First-principles data

bare β-Si3N4(0001), C atom (bonded to H and 2 C, and to Si of the surface; C-C 1.55 to 1.57 Å, C-surface Si 1.84 Å) of intact adsorbed aniline, coverage 0.67 per nm²
functional: HSE06 ΔSCF on r2SCAN+rVV10 geometries
remark: its lab check passed, but had no case like this; the surface is metastable, as it has a lower form
core-level C 1s binding energy (from the vacuum level of the adsorbate-free surface, calibrated to one measured line): 290.08 eV